## hexagonal La2O3 in P-3m1, Hf on La's site next to interstitial H, charge -1, spin 1/2, about Cs symmetry, nucleus: La with 7 O at 2.32 to 2.79 Å, 3.86 Å from the atom with the most spin, mean of 2 alike
DD-PBE0 on HSE06 geometries results
remark: hardly checked against measurements for such a metal; a lower, rearranged state exists; the cell is far too small for this state; the orbital term is left out, and may be large; the isotropic part lacks core polarization
isotropic ¹³⁹La hyperfine coupling a: 21.4 MHz
axial ¹³⁹La hyperfine coupling b (A∥ = a + 2b): -0.39 MHz